Task: estimate the HSE06 on r2SCAN geometries result for an O atom (bonded to 1 In, 1 Ga and 1 Zn; 3.76 Å from the defect) at interstitial H (charge -1; as a hydroxyl; nearest metals Zn at 2.3 Å, Zn at 2.5 Å, In at 2.6 Å, In at 2.6 Å and Ga at 3.0 Å) in amorphous InGaZnO4 (cooled at 3 K/ps) (remark: such values missed their lab check; a learned potential made the glass; it may ionize in a larger cell; metals trap two of the electrons, and in HSE06 such forms are almost never as stable as charge +1).
Answer: C_Q(¹⁷O) 4.74 MHz

Task: estimate the r2SCAN result for an O atom (bonded to 3 In and 1 Zn; 3.30 Å from the defect) at an O vacancy (charge +2; the missing O was bonded to 2 In, 1 Ga and 1 Zn; nearest metals Zn at 2.2 Å, Ga at 2.4 Å, In at 2.4 Å, In at 2.6 Å and Zn at 3.5 Å) in amorphous In-Ga-Zn-O (In:Ga:Zn = 2:1:1) (remark: such values missed their lab check; a learned potential made the glass).
Answer: C_Q(¹⁷O) -2.23 MHz and EFG asymmetry parameter η 0.74

Q: What does LAK on r2SCAN geometries give for an O atom (bonded to 3 In and 1 Ga; 3.17 Å from the defect) at an O vacancy holding one H (charge +1; as H on metal; the missing O was bonded to 2 In and 1 Zn; nearest metals In at 1.8 Å, Zn at 1.9 Å, In at 2.1 Å, In at 3.3 Å and Zn at 3.4 Å) in amorphous In-Ga-Zn oxide (In:Ga:Zn = 3:1:1) (remark: such values missed their lab check; a learned potential made the glass; includes a lasting rearrangement of the glass; the sign means little, as η is near 1)?
A: The C_Q(¹⁷O) is -0.74 MHz.

Q: What does LAK on r2SCAN geometries give for an O atom (bonded to 3 In and 1 Ga at 2.00 to 2.39 Å) in amorphous In-Ga-Zn-O (In:Ga:Zn = 10:1:1) (pristine, quenched model 1) (remark: such values missed their lab check; a learned potential made the glass)?
A: The C_Q(¹⁷O) is -1.36 MHz.